First-principles data

Within HSE06@PBE, Cs2Pb2I3ClBr2 [Fmmm] is found to have a computed band gap of 1.8 eV. In the lab, bulk Si (diamond, Fd-3m) shows a smallest direct gap of 3.4 eV (approximate). The (001) surface of diamond cubic Si [Fd-3m] (6.8 Å film, hydrogen-capped) was studied in DFT-HSE06, where its computed smallest direct gap equals 2.407 eV. Within HSE06@PBE, the (10-11) surface plane of sapphire (Al2O3) (4.0 Å thick film) is found to have an ionization potential of 8.4 eV. The (010) surface of NiZnS4 [P21/c] (5.7 Å film) was studied in DFT-r2SCAN, where its surface energy equals 0.3 J/m2.